* Ge(111):H (1 H per top Ge), etch step (*Ge)SiH2Cl + HF(g) + H2O(g) → *GeH + H2O(g) + SiH2ClF(g) (HF breaking the last Si-Ge back bond, with H2O as the proton's relay), in-plane cell area of 1.25 nm²: HSE06-D3(BJ)//r2SCAN+rVV10 (remark: r2SCAN+rVV10 missed its lab check on barriers) activation energy from the adsorbed state 1.03 eV, saddle-point energy relative to the separated-reactant asymptote 0.27 eV, Ea,rev (from adsorbed products) 1.45 eV
* α-cristobalite SiO2(101) with a single-silanol density of 4.9 nm⁻², reaction O-Zr(NEtMe)3* → O-Zr(NEtMe)(NMeCHMe)* + HNEtMe (hydrogen transfer between ligands; following O-H* + Zr(NEtMe)4 → O-Zr(NEtMe)3* + HNEtMe; the grafted Zr is bonded to one O and one OH of the surface), simulation cell of area 1.63 nm²: RPBE//r2SCAN+rVV10 (remark: not checked against measurements) reaction barrier 1.39 eV